adsorbed RuO3 on Al-terminated RuAl(100) carrying 16.7 pre-adsorbed O per nm², 1.07 nm² cell
functional: rev-vdW-DF2
remark: the surface itself rearranges; the layer rearranges into a lower form than its reference; an adsorbed state may be short-lived; the layer has a lower arrangement that the search missed
d_min(Ru–Al), adsorbate Ru to surface Al: 2.50 Å
d_min(O–Al), adsorbate O to surface Al: 1.78 Å
d_max(Ru-O) within the adsorbate: 2.00 Å